Simulation summary

AlMe3 adsorbed on α-cristobalite SiO2(101) with 4.9 Cl per nm², intact molecule, surface coverage 0.61 nm^-2 by CCSD(T)-corrected RPA+rSE//r²SCAN+rVV10 (remark: not checked against measurements; counts from the monomer, though the vapour can be largely dimers; at best metastable, as a reacted form is lower in r2SCAN+rVV10) → adsorption energy, defined as E(adsorbate/surface) − E(surface) − E(free adsorbate) -0.38 eV
AlEt3 adsorbed on amorphous Al2O3 with 7.2 F per nm², intact molecule, surface coverage 0.90 nm^-2 by RPBE-D3//r²SCAN+rVV10 (remark: not checked against measurements; partly dissociated, with a bond stretched by over 18%; one small patch, and a learned potential made the glass; counts from the monomer, though the vapour can be largely dimers; the surface is metastable, as it has a lower form; a bond of the surface opens) → adsorption energy, defined as E(adsorbate/surface) − E(surface) − E(free adsorbate) -1.59 eV
TiBr₄/C49-TiSi₂(021) (Si-terminated, a < c < b) by r²SCAN+rVV10//rev-vdW-DF2 (remark: the same calculation in rev-vdW-DF2 missed its lab check; some starts fell apart, so it may be short-lived) → energy of adsorption (negative = exothermic) -0.53 eV, formation energy relative to Ti(s), HBr(g) and H₂(g) -5.70 eV
SiH4 adsorbed on bare InP(110), coverage 0.68 per nm², intact by RPBE-D3//r²SCAN+rVV10 (remark: the same calculation in r2SCAN+rVV10 missed its lab check) → adsorption energy, defined as E(adsorbate/surface) − E(surface) − E(free adsorbate) -0.26 eV
InMe3 adsorbed on Si(100)-(2×1), with one Cl on each dimer atom, coverage 0.85 per nm², intact by RPA+rSE@PBEsol//r²SCAN+rVV10 (remark: not checked against measurements; at best metastable, as a reacted form is lower in r2SCAN+rVV10) → adsorption energy, defined as E(adsorbate/surface) − E(surface) − E(free adsorbate) -0.41 eV
H₂O on the chlorinated (1̄11) surface of monoclinic HfO₂, carrying 2.3 terminal and 6.9 bridging Cl per nm², intact molecule, surface coverage 0.76 nm^-2 by r²SCAN+rVV10 (remark: not checked against measurements) → adsorption energy, defined as E(adsorbate/surface) − E(surface) − E(free adsorbate) -0.39 eV
N₂(ads) on NiSi(111) with Ni/Si termination by RPBE//rev-vdW-DF2 (remark: the same calculation in rev-vdW-DF2 missed its lab check) → energy of adsorption (negative = exothermic) 0.59 eV, E_form using NH₃ gas and H₂ gas as references 2.20 eV
SiCl4 adsorbed on β-Si3N4(10-10) with 4.5 NH2 and 4.5 NH per nm², coverage 0.76 per nm², intact by RPBE-D3//r²SCAN+rVV10 (remark: not checked against measurements) → adsorption energy, defined as E(adsorbate/surface) − E(surface) − E(free adsorbate) -0.67 eV
CH₂/monoclinic ZrO₂(1̄11) adsorption system, bare surface, intact molecule, surface coverage 0.75 nm^-2 by r²SCAN+rVV10 (remark: not checked against measurements) → adsorption energy, defined as E(adsorbate/surface) − E(surface) − E(free adsorbate) -2.96 eV
MgCp2 adsorbed on bare AlN(10-10), intact molecule, surface coverage 1.08 nm^-2 by ωB97M-V//r²SCAN+rVV10 (remark: not checked against measurements; partly dissociated, with a bond stretched by over 18%) → adsorption energy, defined as E(adsorbate/surface) − E(surface) − E(free adsorbate) -3.60 eV
Mo(NMe2)4 adsorbed on Mo(110), with half a layer of O in threefold hollows (2×1), intact molecule, surface coverage 0.89 nm^-2 by r²SCAN+rVV10 (remark: not checked against measurements) → adsorption energy, defined as E(adsorbate/surface) − E(surface) − E(free adsorbate) -2.79 eV
MeNH2 adsorbed on hydroxylated anatase TiO2(001), with 4.7 terminal OH per nm², intact molecule, surface coverage 0.78 nm^-2 by HSE06-D3//r²SCAN+rVV10 (remark: not checked against measurements; the real surface's reconstruction is left out; at best metastable, as a reacted form is lower in r2SCAN+rVV10) → adsorption energy, defined as E(adsorbate/surface) − E(surface) − E(free adsorbate) -1.07 eV